Computed values

crystal & space group & method & result \\
\hline
C11H10Cl2CuIN2S2 & No. 2 & HSE06 & calculated band gap 2.9 eV \\
Ba5P8 & No. 12 & r²SCAN+rVV10 & electrons per atom (filled shells, Ba 5p) 6.0; band centre from the valence band top (filled shells, Ba 5p) -12.88 eV; electrons per atom (filled shells, P 3p) 4.1; band centre from the valence band top (filled shells, P 3p) -2.15 eV \\
NbCrB & Pnma & r2SCAN & shear modulus 179 GPa; Young's modulus 441 GPa; Poisson ratio 0.23; density 7.53 g/cm³; hydrostatic bulk modulus 273 GPa; universal anisotropy index 0.21 \\
SrFeHf2N4 & No. 63 & r2SCAN & mean Bader basin volume (Sr) 15.8 Å³; mean Bader basin volume (Fe) 9.2 Å³; mean Bader basin volume (Hf) 11.0 Å³; mean Bader basin volume (N) 13.8 Å³ \\